DFT results

With PBEsol on HSE06 geometries, we obtain for N on O's site next to N on O's site in InGaZnO4 (P2/m) (Ga and Zn ordered in rows, charge +1, spin 1/2, on the O site with 2 Ga and 2 Zn at a mean 1.99 Å and the O site with 2 Ga and 2 Zn at a mean 1.99 Å, about C2h symmetry, nucleus: In with 6 O at 2.17 to 2.22 Å, 5.34 Å from the atom with the most spin, mean of 4 alike) a ¹¹⁵In nuclear quadrupole coupling constant of 131 MHz and an atomic spin population (Voronoi partitioning) of 0.000 electrons.